Simulation summary

PBE gives a two-dimensional structure of magnesium copper chloride Mg3CuCl8 a lattice parameter a of 6.239 angstrom, a b lattice parameter of 7.322 angstrom, a mean distance to the closest neighbouring atom of 2.462 angstrom, a geometric thickness (center to center of the outermost atoms) of 2.797 angstrom, a shortest center-to-vertex distance in the Mg coordination polyhedron of 2.487 angstrom and a longest Mg–X distance (X = first-shell neighbor) of 2.547 angstrom.
PBE predicts that the holmium cobalt silicide Ho4Co7Si2 (Pbam) has a lattice parameter a of 6.582 angstrom, a b lattice parameter of 16.15 angstrom and a lattice constant c of 3.858 angstrom.
PBE predicts that intermetallic Co3NiCu2 (Cm) (+1% [010] uniaxial strain) has a lattice parameter a of 13.15 angstrom, a b lattice parameter of 2.529 angstrom, a lattice constant c of 4.328 angstrom, a D_calc of 8.882 g/cm3, a mean distance to the closest neighbouring atom of 2.449 angstrom and a shortest center-to-vertex distance in the Co coordination polyhedron of 2.403 angstrom.
rev-vdW-DF2 gives ZnO (P4/mmm) (-3% biaxial strain in the (001) plane) a lattice parameter a of 2.755 angstrom, a D_calc of 5.014 g/cm3, a mean distance to the closest neighbouring atom of 1.948 angstrom, a shortest center-to-vertex distance in the O coordination polyhedron of 1.948 angstrom and a longest O–X distance (X = first-shell neighbor) of 1.948 angstrom. Experiment gives unstrained ZnO (zincite, P63mc) a density of 5.6 g/cm³ (synthetic).
PBEsol predicts that Ruddlesden-Popper O4Sr2Zr (-1.6% [001] uniaxial strain) has a lattice parameter a of 4.118 angstrom, a lattice constant c of 12.44 angstrom, a D_calc of 5.204 g/cm3, a mean distance to the closest neighbouring atom of 2.142 angstrom, a shortest center-to-vertex distance in the Sr coordination polyhedron of 2.330 angstrom and a longest Sr–X distance (X = first-shell neighbor) of 2.330 angstrom.
PBEsol predicts that CSi7 (Cm) (biaxial ε∥ = -0.75%, (001) plane) has a lattice parameter a of 12.04 angstrom, a b lattice parameter of 3.600 angstrom, a lattice constant c of 6.370 angstrom, a D_calc of 2.545 g/cm3, a mean distance to the closest neighbouring atom of 2.122 angstrom and a shortest center-to-vertex distance in the C coordination polyhedron of 1.904 angstrom.
LDA gives the titanium iridium oxide TiIr3O8 (P2/m) (+1% [001] uniaxial strain) a lattice parameter a of 4.439 angstrom, a b lattice parameter of 3.106 angstrom, a lattice constant c of 9.062 angstrom, a D_calc of 10.00 g/cm3, a mean distance to the closest neighbouring atom of 1.950 angstrom and a shortest center-to-vertex distance in the Ti coordination polyhedron of 1.952 angstrom.
PBEsol gives the lithium zirconium tungsten oxide Li2ZrWO6 (R3) a lattice parameter a of 5.165 angstrom, a lattice constant c of 13.87 angstrom, a D_calc of 5.984 g/cm3, a mean distance to the closest neighbouring atom of 1.951 angstrom, a shortest center-to-vertex distance in the O coordination polyhedron of 1.865 angstrom and a longest O–X distance (X = first-shell neighbor) of 2.326 angstrom.
r2SCAN gives the titanium copper oxide TiCu3O4 (P2/m) (at 1.5 gigapascals) a lattice parameter a of 5.410 angstrom, a b lattice parameter of 2.950 angstrom, a lattice constant c of 6.001 angstrom, a D_calc of 5.530 g/cm3, a mean distance to the closest neighbouring atom of 1.865 angstrom and a shortest center-to-vertex distance in the O coordination polyhedron of 1.791 angstrom.
PBEsol predicts that SnGeSi2O8 (P2/m) (+1.5% biaxial strain in the (001) plane) has a lattice parameter a of 4.462 angstrom, a b lattice parameter of 2.917 angstrom, a lattice constant c of 8.705 angstrom, a D_calc of 5.504 g/cm3, a mean distance to the closest neighbouring atom of 1.836 angstrom and a shortest center-to-vertex distance in the Ge coordination polyhedron of 1.908 angstrom.
PBEsol gives the barium hafnium oxide Ba2HfO4 (I4/mmm) a lattice parameter a of 4.157 angstrom, a lattice constant c of 13.40 angstrom, a D_calc of 7.413 g/cm3 and a mean distance to the closest neighbouring atom of 2.242 angstrom.
PBEsol gives hexagonal lanthanum oxide (P-3m1) (+1.5% [1-100] uniaxial strain) a lattice parameter a of 3.940 angstrom, a lattice constant c of 6.016 angstrom, a D_calc of 6.771 g/cm3, a mean distance to the closest neighbouring atom of 2.416 angstrom, a shortest center-to-vertex distance in the O coordination polyhedron of 2.353 angstrom and a longest O–X distance (X = first-shell neighbor) of 2.759 angstrom. In experiments on unstrained La2O3 (P-3m1), the density is 6.58 g/cm³. In experiments on unstrained La2O3 (hexagonal, P-3m1), a = 3.937, c = 6.13 Å.
PBE predicts that C2Hf2NZr (P3m1) (biaxial ε∥ = -1.2%, (0001) plane) has a lattice parameter a of 3.238 angstrom, a lattice constant c of 8.075 angstrom, a D_calc of 11.01 g/cm3, a mean distance to the closest neighbouring atom of 2.283 angstrom, a shortest center-to-vertex distance in the C coordination polyhedron of 2.260 angstrom and a longest C–X distance (X = first-shell neighbor) of 2.325 angstrom.
PBE+D3(BJ) gives tin dioxide (SnO2) (P6_3mc) a lattice parameter a of 3.232 angstrom, a lattice constant c of 8.804 angstrom, a D_calc of 6.285 g/cm3, a mean distance to the closest neighbouring atom of 2.117 angstrom, a shortest center-to-vertex distance in the Sn coordination polyhedron of 2.115 angstrom and a longest Sn–X distance (X = first-shell neighbor) of 2.121 angstrom. Experimentally, SnO2 (tetragonal, P42/mnm) has a density of 7 g/cm³.
rVV10 gives SnPtSe4 (P-3m1) (-0.5% biaxial strain in the (0001) plane) a lattice parameter a of 3.864 angstrom, a lattice constant c of 11.22 angstrom, a D_calc of 7.207 g/cm3, a mean distance to the closest neighbouring atom of 2.674 angstrom, a shortest center-to-vertex distance in the Pt coordination polyhedron of 2.580 angstrom and a longest Pt–X distance (X = first-shell neighbor) of 2.580 angstrom.
PBE gives the lanthanum lutetium tantalum oxide LaLuTa2O8 (C2) a lattice parameter a of 7.103 angstrom, a b lattice parameter of 11.21 angstrom, a lattice constant c of 5.124 angstrom, a D_calc of 8.549 g/cm3, a mean distance to the closest neighbouring atom of 1.984 angstrom and a lattice angle β of the conventional cell of 130.1 deg.